DFT results

With HSE06+BSE, we obtain for In$_{2}$ZrCl$_{6}$ (space group P$\bar{3}$m1) (lattice fixed to that of In$_{2}$TiCl$_{6}$) a ground-state direct-exciton binding energy of 0.626 eV and a refractive index n at 589 nm with electron-hole interaction of 2.434.
Calculations on ZnAc2O4 (space group I4/mmm) (+1% biaxial strain in the (001) plane, other dimensions held) with HSE06+BSE yield a ground-state direct-exciton binding energy of 0.366 eV and a refractive index n at 589 nm with electron-hole interaction of 2.104.
With HSE06+BSE, we obtain for Ca$_{3}$NiO$_{4}$ (space group R$\bar{3}$c) a ground-state direct-exciton binding energy of 2.807 eV.
With evGW+BSE, we obtain for NiMoF6 (space group R-3) a ground-state direct-exciton binding energy of 3.247 eV and an E$_{opt}$ (first bright exciton) of 3.915 eV.
Calculations on LuAlH$_{4}$F$_{2}$ (space group I4/mmm) with HSE06+BSE (remark: doubtful) yield a ground-state direct-exciton binding energy of 1.459 eV, an E$_{opt}$ (first bright exciton) of 3.362 eV and a refractive index n at 589 nm with electron-hole interaction of 1.826.
With HSE06+BSE, we obtain for scheelite hafnium germanate ([110]–[001] shear strain: +4.5%) a ground-state direct-exciton binding energy of 0.456 eV, an E$_{opt}$ (first bright exciton) of 5.897 eV and a refractive index n at 589 nm with electron-hole interaction of 2.107.
Calculations on P$_{2}$O$_{3}$ (phosphorus trioxide) (space group R3m) with HSE06+BSE yield a ground-state direct-exciton binding energy of 1.624 eV, an E$_{opt}$ (first bright exciton) of 4.035 eV and a refractive index n at 589 nm with electron-hole interaction of 1.861.
Calculations on Li$_{4}$HF$_{3}$ (space group Pm$\bar{3}$m) (+1.5% uniaxial deformation along [111], cell otherwise fixed) with HSE06+BSE yield a ground-state direct-exciton binding energy of 1.660 eV, an E$_{opt}$ (first bright exciton) of 6.871 eV and a refractive index n at 589 nm with electron-hole interaction of 1.597.
With HSE06+BSE, we obtain for CsLi$_{2}$Cl$_{3}$ (space group P$\bar{4}$m2) (lattice fixed to that of CsLi$_{2}$Br$_{3}$) a ground-state direct-exciton binding energy of 1.194 eV, an E$_{opt}$ (first bright exciton) of 4.929 eV and a refractive index n at 589 nm with electron-hole interaction of 1.756.
Calculations on C$_{6}$H$_{2}$Br$_{4}$ (space group P2$_{1}$/c) with HSE06+BSE yield a ground-state direct-exciton binding energy of 1.393 eV, an E$_{opt}$ (first bright exciton) of 3.660 eV and a refractive index n at 589 nm with electron-hole interaction of 2.091.
Calculations on KSc$_{2}$NbO$_{6}$ (space group R3) with HSE06+BSE yield a ground-state direct-exciton binding energy of 0.905 eV, an E$_{opt}$ (first bright exciton) of 4.268 eV, a strong optical absorption onset E$_{onset}$ at 10 μm⁻¹ of 4.294 eV, a spectral reflectance at 589 nm of 14.07 % and a real part of the complex refractive index at 589 nm of 2.200.
Calculations on Ruddlesden-Popper K$_{3}$Zn$_{2}$F$_{7}$ with G0W0+BSE yield a ground-state direct-exciton binding energy of 1.719 eV, an E$_{opt}$ (first bright exciton) of 8.842 eV, a strong optical absorption onset E$_{onset}$ at 10 μm⁻¹ of 8.894 eV, a spectral reflectance at 589 nm of 3.397 %, a real part of the complex refractive index at 589 nm of 1.452 and a real part of the complex refractive index at 193 nm of 1.554.
With HSE06+BSE, we obtain for CaGeSe$_{2}$O$_{8}$ (space group R$\bar{3}$m) (lattice fixed to that of CaGeS$_{2}$O$_{8}$) a ground-state direct-exciton binding energy of 0.744 eV, an E$_{opt}$ (first bright exciton) of 3.488 eV and a refractive index n at 589 nm with electron-hole interaction of 2.153.
Calculations on BaSrFeSbO$_{6}$ (space group F$\bar{4}$3m) with HSE06+BSE yield a ground-state direct-exciton binding energy of 0.659 eV and a refractive index n at 589 nm with electron-hole interaction of 2.234.
With HSE06+BSE, we obtain for Sc$_{3}$AlIn$_{2}$F$_{14}$ (space group Imm2) a ground-state direct-exciton binding energy of 1.058 eV, a spectral reflectance at 589 nm of 8.292 % and a real part of the complex refractive index at 589 nm of 1.809.
With HSE06+BSE, we obtain for C$_{3}$H$_{3}$BrO$_{2}$ (space group Cmc2$_{1}$) (at 4 gigapascals) a ground-state direct-exciton binding energy of 1.492 eV, an E$_{opt}$ (first bright exciton) of 3.203 eV and a strong optical absorption onset E$_{onset}$ at 10 μm⁻¹ of 3.065 eV.